{"formula": "AuCTi3", "sg": "Cmcm", "case": "neutral Au vacancy defect (v_{Au}), 30 atoms/cell", "xc": "r2SCAN", "mean radial displacement of the defect's first coordination shell (positive outward) [angstrom]": -0.025, "maximum displacement of a host atom from its unrelaxed position [angstrom]": 0.077}
{"formula": "Zr12In3Ga", "sg": "P4/mmm", "case": "neutral In vacancy (site 2 of 2), 32-atom cell", "xc": "r2SCAN", "mean radial displacement of the defect's first coordination shell (positive outward) [angstrom]": -0.017, "maximum displacement of a host atom from its unrelaxed position [angstrom]": 0.061}
{"formula": "Ca2NbNi3As4", "sg": "P-4m2", "case": "neutral As vacancy (site 3 of 3), 30-atom cell", "xc": "r2SCAN", "mean radial displacement of the defect's first coordination shell (positive outward) [angstrom]": -0.159, "maximum displacement of a host atom from its unrelaxed position [angstrom]": 0.411}
{"formula": "ordered Ba0.75Ca0.25Te", "sg": "Cmmm", "case": "neutral Ca-on-Ba antisite (Ca_{Ba}) (site 2 of 2), 32 atoms/cell", "xc": "r2SCAN", "mean radial displacement of the defect's first coordination shell (positive outward) [angstrom]": -0.145, "maximum displacement of a host atom from its unrelaxed position [angstrom]": 0.154}
{"formula": "Ga2NiRh4Y", "sg": "P4/mmm", "case": "neutral Y-on-Ga antisite (Y_{Ga}) (8-fold site), 32 atoms/cell", "xc": "r2SCAN", "mean radial displacement of the defect's first coordination shell (positive outward) [angstrom]": 0.104, "maximum displacement of a host atom from its unrelaxed position [angstrom]": 0.110}
{"formula": "Au3Hf3Ir2", "sg": "P-62m", "case": "neutral Ir vacancy defect (v_{Ir}), 24 atoms/cell", "xc": "r2SCAN", "mean radial displacement of the defect's first coordination shell (positive outward) [angstrom]": -0.086, "maximum displacement of a host atom from its unrelaxed position [angstrom]": 0.203}
{"formula": "AsIn8N7", "sg": "Pm", "case": "neutral In vacancy defect (v_{In}) (site 5 of 8), 32 atoms/cell", "xc": "r2SCAN", "remark": "doubtful: the cell, or its vacuum, may be too small for this result", "mean radial displacement of the defect's first coordination shell (positive outward) [angstrom]": 0.734, "maximum displacement of a host atom from its unrelaxed position [angstrom]": 1.092}
{"formula": "In4Mg5Pd4", "sg": "P-1", "case": "neutral Mg vacancy defect (v_{Mg}) (site 1 of 2), 26 atoms/cell", "xc": "r2SCAN", "mean radial displacement of the defect's first coordination shell (positive outward) [angstrom]": -0.039, "maximum displacement of a host atom from its unrelaxed position [angstrom]": 1.534}
{"formula": "Pt2S8SnZr", "sg": "P-3m1", "case": "neutral Sn-on-S antisite (Sn_{S}) (site 2 of 4), 36 atoms/cell", "xc": "r2SCAN+D3(BJ)", "mean radial displacement of the defect's first coordination shell (positive outward) [angstrom]": 0.110, "maximum displacement of a host atom from its unrelaxed position [angstrom]": 0.626}
{"formula": "Al4Ge2RhY", "sg": "R-3m", "case": "neutral Ge vacancy defect (v_{Ge}), 32 atoms/cell", "xc": "r2SCAN", "mean radial displacement of the defect's first coordination shell (positive outward) [angstrom]": 0.000, "maximum displacement of a host atom from its unrelaxed position [angstrom]": 0.088}
{"formula": "BeCd2Te8Zn5", "sg": "R3m", "case": "neutral Te vacancy defect (v_{Te}) (site 6 of 8), 48 atoms/cell", "xc": "r2SCAN", "mean radial displacement of the defect's first coordination shell (positive outward) [angstrom]": 0.113, "maximum displacement of a host atom from its unrelaxed position [angstrom]": 1.667}
{"formula": "Al4GaIn3P8", "sg": "P3m1", "case": "neutral Ga-on-In antisite (Ga_{In}) (site 1 of 3), 48 atoms/cell", "xc": "r2SCAN", "mean radial displacement of the defect's first coordination shell (positive outward) [angstrom]": -0.146, "maximum displacement of a host atom from its unrelaxed position [angstrom]": 0.179}
{"formula": "Ba2HfO6Y", "sg": "Fm-3m", "case": "neutral Y-on-Ba antisite (Y_{Ba}), 40 atoms/cell", "xc": "r2SCAN", "mean radial displacement of the defect's first coordination shell (positive outward) [angstrom]": -0.175, "maximum displacement of a host atom from its unrelaxed position [angstrom]": 0.175}
{"formula": "CuNiZr4", "sg": "P4/mcc", "case": "neutral Zr vacancy defect (v_{Zr}), 24 atoms/cell", "xc": "r2SCAN", "mean radial displacement of the defect's first coordination shell (positive outward) [angstrom]": -0.091, "maximum displacement of a host atom from its unrelaxed position [angstrom]": 1.237}
{"formula": "AlLa4Sn3", "sg": "Pmm2", "case": "neutral La vacancy defect (v_{La}) (next to 1 Al and 6 Sn), 32 atoms/cell", "xc": "r2SCAN", "mean radial displacement of the defect's first coordination shell (positive outward) [angstrom]": 0.006, "maximum displacement of a host atom from its unrelaxed position [angstrom]": 0.136}
{"formula": "Al2AsIn3Sb4", "sg": "C2", "case": "neutral In-on-Sb antisite (In_{Sb}) (next to 1 Al and 3 In), 30 atoms/cell", "xc": "r2SCAN", "mean radial displacement of the defect's first coordination shell (positive outward) [angstrom]": -0.022, "maximum displacement of a host atom from its unrelaxed position [angstrom]": 0.261}
{"formula": "As2MgPd7Sb2", "sg": "C2/m", "case": "neutral Pd vacancy defect (v_{Pd}) (12-fold site), 48 atoms/cell", "xc": "r2SCAN", "mean radial displacement of the defect's first coordination shell (positive outward) [angstrom]": -0.019, "maximum displacement of a host atom from its unrelaxed position [angstrom]": 0.025}
{"formula": "CaLa9Y2", "sg": "P4/mmm", "case": "neutral Y vacancy, 24-atom cell", "xc": "r2SCAN", "mean radial displacement of the defect's first coordination shell (positive outward) [angstrom]": -0.079, "maximum displacement of a host atom from its unrelaxed position [angstrom]": 1.117}
{"formula": "NiAu3As8", "sg": "R-3", "case": "neutral Au vacancy, 24-atom cell", "xc": "r2SCAN", "mean radial displacement of the defect's first coordination shell (positive outward) [angstrom]": -0.281, "maximum displacement of a host atom from its unrelaxed position [angstrom]": 1.032}
{"formula": "CuBiIn4Se8", "sg": "R3m", "case": "neutral Se vacancy (next to 1 Cu and 3 In), 28-atom cell", "xc": "r2SCAN", "mean radial displacement of the defect's first coordination shell (positive outward) [angstrom]": 0.185, "maximum displacement of a host atom from its unrelaxed position [angstrom]": 1.845}
{"formula": "ordered Hf0.5Ti0.5O2", "sg": "P21", "case": "neutral Hf-on-Ti antisite (Hf_{Ti}), 24 atoms/cell", "xc": "r2SCAN", "mean radial displacement of the defect's first coordination shell (positive outward) [angstrom]": 0.055, "maximum displacement of a host atom from its unrelaxed position [angstrom]": 0.141}
{"formula": "Cd2HgS3", "sg": "Cm", "case": "neutral S vacancy defect (v_{S}) (site 4 of 6), 36 atoms/cell", "xc": "PBEsol", "mean radial displacement of the defect's first coordination shell (positive outward) [angstrom]": -0.292, "maximum displacement of a host atom from its unrelaxed position [angstrom]": 0.757}
{"formula": "Al2As2In3N3", "sg": "Cm", "case": "neutral Al vacancy defect (v_{Al}) (3-fold site), 30 atoms/cell", "xc": "r2SCAN", "mean radial displacement of the defect's first coordination shell (positive outward) [angstrom]": 0.525, "maximum displacement of a host atom from its unrelaxed position [angstrom]": 0.659}
{"formula": "BaCdS2", "sg": "Pnma", "case": "neutral S vacancy (6-fold site), 32-atom cell", "xc": "PBEsol", "remark": "doubtful: a label or description may not fit the structure that was computed", "mean radial displacement of the defect's first coordination shell (positive outward) [angstrom]": -0.135}